First-principles data

According to r²SCAN+SOC, electrons in Rb2PtC2 [P-3m1] (remark: The undoped crystal's own electrons and holes change the coefficient by 10 μV/K or more up to 10¹⁹ per cm³ at 900 K, and the second set's often at heavier doping and lower temperature too. Those values hang on the gap, and on giving electrons and holes the same relaxation time. r2SCAN usually makes a gap too narrow. HSE06 gives these bands a gap of 1.49 eV) has a Seebeck coefficient at 900 K (doping 1e+18 per cm³) of -287 μV/K, a Seebeck coefficient at 900 K (doping 1e+19 per cm³) of -438 μV/K, a Seebeck coefficient at 900 K (doping 1e+20 per cm³) of -256 μV/K and a Seebeck coefficient at 900 K (doping 1e+21 per cm³) of -90 μV/K.
According to HSE06+SOC, In2S [P31m] has a undoped conductivity over relaxation time (300 K) of 30 ×10¹⁸ per Ω m s, a undoped conductivity over relaxation time (600 K) of 35 ×10¹⁸ per Ω m s and a undoped conductivity over relaxation time (900 K) of 44 ×10¹⁸ per Ω m s.
According to DFT-r2SCAN, AuCrS4 [P2/m] has a rms displacement along one axis at 298 K (Au) of 0.083 Å, a rms displacement along one axis at 298 K (Cr) of 0.075 Å and a rms displacement along one axis at 298 K (S) of 0.086 Å.
According to r²SCAN+SOC, BaPdSi [P213] (remark: The undoped crystal's own electrons and holes change the coefficient by 10 μV/K or more up to 10²¹ per cm³ at 300 K, up to 10²¹ at 600 K and up to 10²¹ at 900 K, and the second set's often at heavier doping and lower temperature too. Those values hang on the overlap, and on giving electrons and holes the same relaxation time. HSE06 gives these bands no gap) has a undoped Seebeck coefficient (300 K) of 8 μV/K, a undoped Seebeck coefficient (600 K) of 16 μV/K and a undoped Seebeck coefficient (900 K) of 24 μV/K.
At the DFT-r2SCAN level, MgZnSi2As4 [I-4] (remark: signs depend on the cell's orientation) shows a second-harmonic coefficient (d14) of 79.0 pm/V and a second-harmonic coefficient (d31) of 0.13 pm/V.
At the DFT-r2SCAN level, NdPd2Si [Pnma] shows a resistivity rise at 300 K of 0.35 % per K, a resistivity at 77 K of 18 μΩ cm, a resistivity of 8nm wire along best of three axes at 300 K of 100 μΩ cm, a current weighted mean free path at 300 K of 3.6 nm, a Drude lifetime at 300 K of 9.2 fs and an electronic thermal conductivity by Wiedemann Franz at 300 K of 7.6 W/(m K).
At the r²SCAN+SOC level, La2AuAs2O [C2/m] (remark: The undoped crystal's own electrons and holes change the coefficient by 10 μV/K or more up to 10¹⁹ per cm³ at 300 K, up to 10²⁰ at 600 K and up to 10²⁰ at 900 K, and the second set's often at heavier doping and lower temperature too. Those values, of which some even have their sign reversed, hang on the gap, and on giving electrons and holes the same relaxation time. r2SCAN usually makes a gap too narrow. HSE06 gives these bands a gap of 0.27 eV) shows a undoped Seebeck coefficient (best conducting, 300 K) of -200 μV/K, a undoped Seebeck coefficient (best conducting, 600 K) of -116 μV/K, a undoped Seebeck coefficient (best conducting, 900 K) of 116 μV/K, a undoped Seebeck coefficient (second, 300 K) of 182 μV/K, a undoped Seebeck coefficient (second, 600 K) of 127 μV/K and a undoped Seebeck coefficient (second, 900 K) of -75 μV/K.
At the r²SCAN+rVV10 and r²SCAN level, CdBeTe2 [Pmn21] shows an electron Frohlich coupling of 0.547, an electron polaron binding of 15 meV, an electron polaron mass of 0.42 m_e, a hole Frohlich coupling of 0.738, a hole polaron binding of 20 meV and a mean longitudinal polar phonon of 27 meV.